Computed values

| Formula | Symmetry | Functional | Remark | Heat of formation [eV/atom] |
|---|---|---|---|---|
| Ga2AlN3 | P63mc | LDA | doubtful: it includes the strain energy of another functional's geometry | -1.11 |
| quadruple perovskite CaCu3V4O12 | - | WC | doubtful: it includes the strain energy of another functional's geometry | -2.14 |
| GeSi5N8 | Pm | SCAN | doubtful: it includes the strain energy of another functional's geometry | -1.14 |
| Te2MoO9 | Cmmm | GGA-PBEsol | doubtful | -1.11 |
| Li2GaPTe | P4/mmm | GGA-PBEsol | - | -0.47 |
| TaPI | P-6m2 | r²SCAN+rVV10 | doubtful: it includes the strain energy of another functional's geometry | -0.31 |
| Hf2MoN3 | P-3m1 | LDA | doubtful: it includes the strain energy of another functional's geometry | -1.58 |
| VCu2Sn | Ama2 | MACE-MPA-0 (machine-learned potential) | - | 0.07 |